Computed values

β-Ga2O3(010), hydroxylated, terminal OH 5.8 nm⁻², bridging OH 5.8 nm⁻², reaction O-H* + Sn(tBu)(NMe2)3 → O-Sn(tBu)(NMe2)2* + HNMe2 (first ligand exchange), A = 1.37 nm² per surface cell by r2SCAN+rVV10 (remark: other bonds change too) → d(H–N) at the TS (bond formed) 1.35 angstrom, d(Sn–O) at the TS (bond formed) 3.32 angstrom, R(O-H) in the transition-state geometry, bond broken 1.15 angstrom, R(Sn-N) in the transition-state geometry, bond broken 2.13 angstrom, νi(TS), lower bound 240 cm^-1
H-ended Ge(111), one H bonded to each top-layer Ge atom, reaction Ge-H* + Hf(NMe2)4 → Ge-Hf(NMe2)3* + HNMe2 (ligand exchange on a hydrogen-ended surface), A = 1.25 nm² per surface cell by r2SCAN+rVV10 → d(H–N) at the TS (bond formed) 1.47 angstrom, d(Hf–Ge) at the TS (bond formed) 4.76 angstrom, R(Ge-H) in the transition-state geometry, bond broken 1.75 angstrom, R(Hf-N) in the transition-state geometry, bond broken 2.14 angstrom, νi(TS), lower bound 760 cm^-1
amorphous InGaZnO4 with a surface OH concentration of 6.9 per nm², reaction O-H* + O-Sn(NMe2)3* → (O)2Sn(NMe2)2* + HNMe2 (later ligand exchange; following O-H* + Sn(NMe2)4 → O-Sn(NMe2)3* + HNMe2; the grafted Sn is bonded to two O of the surface), A = 1.16 nm² per surface cell by r2SCAN+rVV10 (remark: one patch of a glass that a learned potential made) → d(H–N) at the TS (bond formed) 1.29 angstrom, R(O-H) in the transition-state geometry, bond broken 1.23 angstrom, R(Sn-N) in the transition-state geometry, bond broken 2.21 angstrom, νi(TS), lower bound 730 cm^-1
Mo(110)-(2×1)-O surface (0.5 ML, threefold hollow sites), reaction NH3 → NH2* + H* (dissociative adsorption), A = 1.12 nm² per surface cell by r2SCAN+rVV10 → R(H-N) in the transition-state geometry, bond broken 1.45 angstrom, νi(TS), lower bound 1104 cm^-1